DFT results

compound  case  method  remark  BE(Sn 3d5/2) relative to E_vac of the surface prior to adsorption (single-line experimental calibration) [eV]
Si(100)-(2×1), with one F on each dimer atom  Sn atom (in C6H18N3Sn; bonded to 3 N, and to F of the surface) of reacted Sn(NMe2)4 (split into C6H18FN3Sn (with F from the slab, with no bond to the surface) and C2H6N (on Si)), coverage 0.85 per nm²  PBEsol ΔSCF on r2SCAN+rVV10 geometries  its lab check passed, but had no case like this; its calibration, in a metal, may not carry over; other products may be lower  492.33